Calculated properties

* Ir₃Ru₃V₂ (space group R3̄m), superlattice with a 2 + 2 repeat: DFT-PBEsol E_form -0.30 eV/atom
* Mo₂BC₂ (space group Imm2): PET-MAD-S 1.6 (machine-learned potential) atomic volume 9.2 Å3/atom
* Y₃PTe₂ (space group P3̄m1): MACE-MPA-0 (machine-learned potential) incompressibility 67 GPa
* Al₄IrCu (space group Pmmn), superlattice with a 2 + 2 repeat: DFT-PBEsol atomic volume 16.4 Å3/atom
* Lu4Sb2BiAs (space group R-3m), 2 + 2 superlattice: PET-MAD-S 1.6 (machine-learned potential) atomic volume 26.6 Å3/atom
* CoZrGe (space group Pnma): DFT-PBEsol atomic volume 15.0 Å3/atom
* ordered SrMg₀.₅Zn₀.₅PF (space group P4̄m2), superlattice with a 1 + 1 repeat: mBEEF E_form -2.18 eV/atom
* Ru₃WTi₂Ta₂ (space group P4/mmm), superlattice with a 4 + 4 repeat: DFT-PBEsol D(E) averaged from about 0.4 eV below to about 0.4 eV above EF 0.660 states/eV per atom, arithmetic mean of the Voigt and Reuss shear moduli 80.56 GPa, Hill Young's modulus EH 217.6 GPa, elastic constant C11 337.1 GPa, elastic constant C12 207.0 GPa, elastic constant C13 173.6 GPa